Computed values

| crystal | system | method | Si Bader charge (ground state) [e] | q_Bader(Si) with the core hole (hole charge included) [e] |
|---|---|---|---|---|
| (101) facet of SiO2 in the α-cristobalite phase capped with 4.9 Cl per nm² | surface Si atom (bonded to 3 O and Cl; 1.9 Å below the surface's top heavy atom; one of 4 alike) | r2SCAN on r2SCAN+rVV10 geometries | 3.17 | 3.25 |